With DFT-PBEsol, we obtain for TiTaRu2 [P4/mmm] a density of states within about 0.2 eV of the Fermi level of 0.778 states/eV per atom and a mean Fermi velocity of 3.470 10⁵ m/s. Calculations on ordered FeS0.5Se0.5 [P4mm, #99] with DFT (LDA) yield a density of states within about 0.2 eV of the Fermi level of 0.638 states/eV per atom and a mean Fermi velocity of 2.742 10⁵ m/s. With DFT (LDA), we obtain for rutile VO2 [P42/mnm] a density of states within about 0.2 eV of the Fermi level of 0.531 states/eV per atom, a spin polarisation near the Fermi level of 75.05 % and a largest spin moment on one atom of 1.084 μB. Calculations on CaF2-type platinum dialuminide with TPSS yield a density of states within about 0.2 eV of the Fermi level of 0.390 states/eV per atom and a mean Fermi velocity of 10.03 10⁵ m/s. Experiment gives Ni3Fe (Cu3Au type (L1_2), Pm-3m) an ordered moment of 2.97 μB (for Fe, 298 K, neutron diffraction and magnetization). With vdW-DF, we obtain for Ni3Fe [R-3m, #166] a density of states within about 0.2 eV of the Fermi level of 1.161 states/eV per atom, a mean Fermi velocity of 2.788 10⁵ m/s, a spin polarisation near the Fermi level of -67.95 % and a largest spin moment on one atom of 2.495 μB. Calculations on NiCuIn3 [P3m1, #156] with DFT (LDA) yield a density of states within about 0.2 eV of the Fermi level of 0.233 states/eV per atom. Calculations on TaSSe [P-6m2, #187] with rev-vdW-DF2 yield a density of states within about 0.2 eV of the Fermi level of 0.788 states/eV per atom. Calculations on KFe2BiAs [I4mm] (+2.25% biaxial strain in the (100) plane) with DFT (r2SCAN) yield a density of states within about 0.2 eV of the Fermi level of 0.456 states/eV per atom, a spin polarisation near the Fermi level of 1.86 % and a largest spin moment on one atom of 2.379 μB. With rev-vdW-DF2, we obtain for HfMoSe3Te [P3m1] (+1% biaxial strain in the (0001) plane) a density of states within about 0.2 eV of the Fermi level of 0.352 states/eV per atom, an energy relative to the unstrained cell of 1.213 meV/atom and a mean in-plane stress, positive in tension of 1.238 GPa. With revTPSS, we obtain for TaVN2 [P-6m2, #187] (at the lattice parameters of TaNbN2) (remark: doubtful) a density of states within about 0.2 eV of the Fermi level of 0.078 states/eV per atom. With PW91, we obtain for B2 HfRu [Pm-3m] (-3% biaxial strain in the (110) plane) a density of states within about 0.2 eV of the Fermi level of 0.241 states/eV per atom, an energy relative to the unstrained cell of 35.50 meV/atom and a mean in-plane stress, positive in tension of -11.64 GPa. Calculations on Ca2BiTaO6 [P4/mmm] with AM05 yield a density of states within about 0.2 eV of the Fermi level of 0.110 states/eV per atom. Calculations on Cs2TlNiF6 [Fm-3m, #225] with DFT (r2SCAN) yield a density of states within about 0.2 eV of the Fermi level of 0.152 states/eV per atom, a spin polarisation near the Fermi level of 99.82 % and a largest spin moment on one atom of 1.261 μB. With DFT (LDA), we obtain for HfSiCSn [P3m1] a density of states within about 0.2 eV of the Fermi level of 0.387 states/eV per atom. Calculations on ordered Hf0.2Ti0.8N [R-3m, #166] (uniaxially strained by +1.5% along [11-20]) with DFT-PBE yield a density of states within about 0.2 eV of the Fermi level of 0.418 states/eV per atom, an energy relative to the unstrained cell of 2.814 meV/atom and a uniaxial stress, positive in tension of 6.038 GPa. Calculations on Sc2MnSiN4 [P-6m2, #187] with PW91 yield a density of states within about 0.2 eV of the Fermi level of 0.253 states/eV per atom, a spin polarisation near the Fermi level of -43.32 % and a largest spin moment on one atom of 3.667 μB. Calculations on TiSi [Cmmm] (+3% biaxial strain in the (001) plane) with DFT (r2SCAN) yield a density of states within about 0.2 eV of the Fermi level of 0.552 states/eV per atom, an energy relative to the unstrained cell of 17.37 meV/atom and a mean in-plane stress, positive in tension of 5.959 GPa. Calculations on NiAg2 [I4/mmm, #139] with DFT-PBEsol (remark: doubtful) yield a density of states within about 0.2 eV of the Fermi level of 0.664 states/eV per atom. With DFT-PBEsol, we obtain for Sn2CoZnS4 [P4/mmm, #123] a density of states within about 0.2 eV of the Fermi level of 0.565 states/eV per atom and a spin polarisation near the Fermi level of -72.30 %. When PdFe (CuAu type, P4/mmm) is measured, the ordered moment is 2.9 μB (for Fe, ordered state). Calculations on PdFe [R-3m, #166] with revTPSS yield a density of states within about 0.2 eV of the Fermi level of 0.833 states/eV per atom, a mean Fermi velocity of 3.986 10⁵ m/s, a spin polarisation near the Fermi level of -67.23 % and a largest spin moment on one atom of 2.892 μB. Calculations on ordered W0.5Mo0.5N [Pmc21, #26] (under biaxial strain of -1.5% in the (100) plane) with LAK yield a density of states within about 0.2 eV of the Fermi level of 0.322 states/eV per atom. With WC, we obtain for a sheet of TaMoS2Se2 (remark: doubtful) a density of states within about 0.2 eV of the Fermi level of 0.433 states/eV per atom. With DFT-PBE, we obtain for Mn3FeSi4 [R3, #146] a density of states within about 0.2 eV of the Fermi level of 0.710 states/eV per atom, a spin polarisation near the Fermi level of -52.93 % and a largest spin moment on one atom of 0.898 μB. Calculations on Ti2SiN [R-3m] (+2.25% biaxial strain in the (11-20) plane) with TPSS yield a density of states within about 0.2 eV of the Fermi level of 0.649 states/eV per atom and a mean Fermi velocity of 3.970 10⁵ m/s.